With DFT-r2SCAN, we obtain for interstitial H near the interface of amorphous ZrO2 on amorphous Al2O3 (1.7 Å into the amorphous Al2O3 from interface 1, bonded to 1 O at charge +1, bonded to 1 Al at charge -1) (remark: one site in one model; shallow levels aren't counted) a thermodynamically stable charge state with E_F at the valence band maximum of amorphous ZrO₂ of 1 e and a stable charge q with the Fermi energy at the amorphous ZrO₂ conduction-band edge of -1 e.